DFT results

glaserite-type Cr2NaK3O8, +2% biaxial strain parallel to (10-10) | LAK | hole effective mass mh* harmonically averaged over directions: 3.330 m₀